[LAK on r2SCAN geometries] non-crystalline InGaZnO4 formed by cooling at 3 kelvin per picosecond, O atom (bonded to 3 In and 1 Ga; 3.13 Å from the defect) at an O vacancy holding two H (charge +2; as one H on metal and a hydroxyl; the missing O was bonded to 2 In and 1 Zn; nearest metals In at 2.1 Å, Zn at 2.1 Å, In at 2.2 Å, Ga at 2.9 Å and Zn at 3.4 Å) (remark: such values missed their lab check; a learned potential made the glass): quadrupole coupling C_Q of ¹⁷O = 2.14 MHz